GdRe$_4$GeB in No. 65; r²SCAN; enthalpy of formation: -0.26 eV/atom
CsAl(OH)4 in P4/n; GGA-PBE; enthalpy of formation: -1.65 eV/atom
HfCl$_2$ (hafnium chloride) in No. 62; r²SCAN+D3; enthalpy of formation: -1.80 eV/atom
NaTaF$_6$ (sodium tantalum fluoride) in No. 225; r²SCAN0; enthalpy of formation: -3.56 eV/atom